Calculated properties

substitutional Al on the Sc site at the Σ5 (310)[001] symmetric tilt grain boundary in L1₂-ordered Al<sub>3</sub>Sc, one antisite atom per 1.06 nm² | GGA-PBEsol (remark: not checked against measurements) | min E<sub>seg</sub> vs. substitutional solute in bulk Al<sub>3</sub>Sc (E<sub>seg</sub> < 0: segregation favored) -0.95 eV